According to harmonic transition-state theory on optB88-vdW//rev-vdW-DF2, *RuOF4 → *RuOF3 + *F on C2H5*-precovered Ru(0001), 4.9 C2H5* nm⁻² (1.02 nm² cell) (remark: the same calculation in rev-vdW-DF2 missed its lab check on clean surfaces' barriers; the layer has a lower arrangement that the search missed; the layer rearranges into a higher form than its reference, and a lower one may exist; the search may have missed a lower arrangement of the layer; the barrier may be far too high, as the top wasn't joined to the reactant; no saddle, as the path falls straight to the products; may be too fast, as any rise to the separated fragments isn't counted) has a log10 of the rate constant of the forward reaction in s⁻¹ at 200 °C of 9.3, a log10 of the rate constant of the forward reaction in s⁻¹ at 300 °C of 9.9 and a log10 of the rate constant of the forward reaction in s⁻¹ at 400 °C of 10.4. According to LAK on r2SCAN geometries, an H atom (of a hydroxyl; nearest O at 0.987 and 1.83 Å; its O has Zn at 1.99 Å (which has 4 O), Zn at 2.13 Å (4 O), Zn at 2.16 Å (5 O)) at interstitial H (charge +1; as a hydroxyl; nearest metals Zn at 2.3 Å, Zn at 2.5 Å, Zn at 2.5 Å, Zn at 2.6 Å and Ga at 2.8 Å) in amorphous In-Ga-Zn oxide (In:Ga:Zn = 2:1:3) (remark: such values missed their lab check, which had only other elements; a learned potential made the glass) has a C_Q (e²qQ/h) of ²H of 0.230 MHz and an asymmetry parameter of the nuclear quadrupole interaction of 0.01. At the HSE06 level, the vacancy-Sr pair (VO–SrHf) in ordered Hf0.5Zr0.5O2 in Pc, no. 7 (polar orthorhombic phase, Hf and Zr in alternate (001) planes, charge -1, spin 1/2, on the O site with 2 Hf and 1 Zr at a mean 2.11 Å, about C1 symmetry, nucleus: Sr with 7 O at 2.33 to 2.89 Å, part of the defect, 3.67 Å from the atom with the most spin) (remark: the sign means little, as η is near 1) shows a C_Q(⁸⁷Sr) of 69.0 MHz and a nuclear quadrupole coupling asymmetry η of 0.99. At the PBE0-D3(BJ)//ωB97X-D3(BJ) level, the product complex of the gas-phase reaction CoCp2 + SiF(OSiH3)3 → CoCpF + Si(OSiH3)3(cyclo[CHCHCHCHCH]) (doublet; second reactant: a molecular model of a fluoride; surface modeled: silica) (remark: not checked against measurements) shows a 298 K enthalpy referenced to the isolated reactants of 131.6 kJ/mol. According to rev-vdW-DF2, the reaction MoCp(CO)2(NO)* → MoCp(CO)2* + NO* on Mo(110) precovered with 6.8 O per nm² (1.75 nm² cell) (remark: this method missed its lab check on clean surfaces' barriers; only an estimate, as no saddle converged) has an E_a,app (from the gas-phase reactant) of -4.40 eV and a transition-state energy relative to that on the clean surface, both referenced to the gas phase of 1.23 eV. According to ωB97X-D3(BJ), the gas-phase ligand exchange GeH2Cl2 + AlH3 → GeH3Cl + AlH2Cl has a ΔS‡(298 K, 1 bar) relative to separated reactants on the singlet surface of -143.7 J/(mol K) and a change in zero-point energy on going from the free reactants to the singlet transition state of 10.2 kJ/mol. At the HSE06+D3(BJ)//r2SCAN+rVV10 level, a 4-atom Nb cluster on the bare m-HfO2(-111) surface (lowest form found, unreacted with the surface) (remark: the same calculation in r2SCAN+rVV10 missed its lab check; rests on an intact structure that is metastable against reacting with the surface) shows an average adatom–adatom binding energy per atom of the cluster, isolated-adatom reference (positive = attractive) of 2.00 eV. According to HSE06 on r2SCAN geometries, a Ga atom (bonded to 5 O; 3.95 Å from the defect) at an O vacancy holding one H (charge +1; as H on metal; the missing O was bonded to 1 Ga and 3 Zn; nearest metals Zn at 1.9 Å, Zn at 1.9 Å, Ga at 2.0 Å, Zn at 2.4 Å and Zn at 3.7 Å) in amorphous gallium zinc oxide with an atomic Ga:Zn ratio of 1:1 (remark: such values missed their lab check; a learned potential made the glass) has a nuclear quadrupole coupling constant C_Q of ⁷¹Ga of 21.4 MHz. According to HSE06 on r2SCAN geometries, a Ga atom (bonded to 4 O; to 5 O without the defect; 2.59 Å from the defect) at an O vacancy (charge +2; the missing O was bonded to 1 In and 2 Ga; nearest metals Ga at 2.6 Å, In at 2.7 Å, In at 2.9 Å, Ga at 2.9 Å and Ga at 3.5 Å) in amorphous indium gallium oxide with an atomic In:Ga ratio of 2:1 (remark: such values missed their lab check; a learned potential made the glass; includes a lasting rearrangement of the glass) has a nuclear quadrupole coupling constant C_Q of ⁷¹Ga of 15.4 MHz. According to ωB97M-V/SMD//B3LYP-D4 with no outer waters, CuF2(H2O)4⁺ (aq) (octahedral, triplet) has a WBI(Cu–F) of 0.36, a lowest Cu–OH2 Wiberg bond index of 0.17 and a highest Wiberg bond index (WBI) between Cu and a coordinated water molecule of 0.23. At the r²SCAN level, H_i near Al2O3/As-terminated GaAs(001) (4.4 Å into the amorphous Al2O3 from interface 1, the upper As-terminated (001) face of GaAs against Al2O3, bonded to 1 O at charge +1, bonded to 1 Al at charge -1, Fermi level at the VBM of GaAs, against H2 molecules) (remark: one site in one model; its depth differs with its charge; not checked against measurements) shows a formation energy (q = -1) of 0.35 eV. According to LDA, tetragonal (P42/nmc) Hf0.5Zr0.5O2 with Ti on 12.5% of the cation sites (clamped to the polar phase's (001) plane at 0% biaxial strain, in its own lowest orientation, one quasi-random Hf14Zr14Ti4O64 cell) (remark: the same calculation in r2SCAN+rVV10 missed its lab check; the tetragonal cell is distorted, and is tetragonal only on average) has a film energy relative to the polar orthorhombic phase (Pca2_1) film of 29.8 meV per formula unit. According to harmonic transition-state theory on optB88-vdW//rev-vdW-DF2, the reaction RhCp(CO)2* → Rh(CO)2* + (Cp)* on Rh(100) (remark: the same calculation in rev-vdW-DF2 missed its lab check on barriers) has a lg(k_rev/s⁻¹) at 300 °C, site-normalised, unit coverages of 3.4 and a common logarithm of the reaction probability per molecule striking the surface from the gas at 300 °C of 0.0. According to rev-vdW-DF2, AlSe/HfSe2 bilayer with AlSe in the GaSe structure on top, antiparallel, AbC AccA stacking (sites lettered from the bottom, anions in capitals, strained to a common lattice) (remark: not checked against measurements) has a theoretical bandgap energy of 0.52 eV. According to r2SCAN+rVV10 on rev-vdW-DF2 geometries, an ordered monolayer of the carboxylic acid C5H10O2 (R-COOH → RCOO* + H*, R = butyl, H* on a surface anion) on bare tetragonal SrTiO3(001), TiO2-ended (4.95 molecules per nm², 3 per cell) (remark: not checked against measurements) has a monolayer formation energy per molecule from the uncoated substrate and the vapor (negative values favorable) of -2.19 eV. According to HISS, substitutional boron on the silicon site in the vicinity of the polar-face 4H-SiC/SiO2 interface (1.5 Å into the amorphous SiO2 from interface 2, the C face, (000-1), of 4H-SiC against SiO2, at a site bonded to 1 C + 3 O) (remark: one site in one model; the same calculation in HSE06 missed its lab check) has an effective correlation energy U_eff at charge state 0 of 1.10 eV. According to LDA, a ZrSSe/ZrS2 van der Waals bilayer midway between AbC AcB and AbC BaC stacking, upper ZrSSe layer with S facing ZrS2, Se facing vacuum and Zr in between (sites lettered from the bottom, anions in capitals, strained to a common lattice) (remark: not checked against measurements) has a stacking energy with respect to AbC AcB of 9.18 meV per unit cell, a spacing of the atomic planes bounding the van der Waals gap of 2.934 Å and an electrostatic potential of the top vacuum region relative to the bottom one of -38.4 mV. According to RPA on r2SCAN's orbitals, an extra K atom in hydrogenated amorphous silicon carbide (SiC:H) with 42% H (charge +1, mean over cells) (remark: not checked against measurements; the glass is a bond-switching model; from 1 of 3 cells) has a r2SCAN-referenced change in the barrier to diffuse 10 Å away from the lowest site of -0.02 eV. At the r2SCAN+rVV10 level, a free-standing (010) film of 6 cation layers cut from polar orthorhombic (Pca21) HfO2 (polar axis c, 2×1 cell, bare, doped with 1 Al for Hf and 1 interstitial H per 53 Å² cell, dopants in the second cation layer at the face with the higher vacuum level before doping) (remark: not checked against measurements; the k-mesh can miss a band edge) shows a vacuum level minus VBM at the face whose vacuum level was higher before doping of 7.77 eV, an ionization energy of the face with the lower pre-doping vacuum level of 8.09 eV, an EA on the side with the higher vacuum level before dopant incorporation of 3.64 eV, an EA on the side with the lower vacuum level before dopant incorporation of 3.96 eV and a theoretical bandgap energy (counting any surface states) of 4.13 eV. At the r2SCAN on HSE06 geometries level, Cu incorporated on the Y sublattice (CuY) in cubic yttrium oxide in Ia-3, no. 206 (charge +2, spin 1, on the Y site with 6 O at a mean 2.28 Å, about C1 symmetry, nucleus: O with 4 Y at 2.18 to 2.39 Å, 2.76 Å from the atom with the most spin) (remark: a lower, rearranged state exists; in a test radical the isotropic part was over 25% off the all-electron value) shows an isotropic hyperfine parameter a for ¹⁷O of -11.4 MHz and an axial component of the ¹⁷O hyperfine tensor, (A∥ − A_iso)/2 of -8.92 MHz. According to HSE06 + transition-state theory with a kT/h prefactor, a near-interface Ge dangling bond with three Ge back-bonds at HfO2/Ge(001) (0.7 Å into the Ge from interface 2, the lower (001) face of Ge against HfO2, total charge +1, reaction: Ge-H → bare Ge + H in a nearby bond) (remark: one path at one site in one model; an end point may not be fully relaxed; the path dips below its end; a carrier stays in the bands, so the reacting atoms have another charge; not checked against measurements) has a log10(k_reverse [s⁻¹]) at 125 °C, incl. ZPE of 9.3 and a log10(k_reverse [s⁻¹]) at 400 °C, incl. ZPE of 11.0. According to HSE06 on r2SCAN geometries, an O atom (bonded to 3 In and 1 Zn; 2.63 Å from the defect) at an O vacancy holding one H (charge -1; as H on metal; the missing O was bonded to 4 In; nearest metals In at 1.7 Å, In at 1.9 Å, In at 2.6 Å, In at 2.6 Å and In at 4.0 Å) in amorphous oxide with a metal composition of In:Ga:Zn = 10:1:1 (remark: such values missed their lab check; a learned potential made the glass; it may ionize in a larger cell; metals trap two of the electrons, and in HSE06 such forms are almost never as stable as charge +1) has a C_Q(¹⁷O) of -3.98 MHz. At the rev-vdW-DF2 level, SiBr2CH3(ads) → CH3(ads) + SiBr2(ads) on hexagonal MoSi2(10-11) (Si termination) (remark: this method missed its lab check; only an estimate, as no saddle converged) shows an intrinsic activation energy of the surface step, from the adsorbed reactant of 0.60 eV. At the r²SCAN level, the N-Al pair (NO–AlIn) in cubic indium oxide (charge 0, C1 symmetry, local vibrational mode: the 2nd highest of 3, in a phonon gap) (remark: its lab check passed, but had no case like this) shows a harmonic wavenumber shift Δν for ¹⁵N-for-¹⁴N substitution at the defect's nitrogen atom of -1.0 cm⁻¹.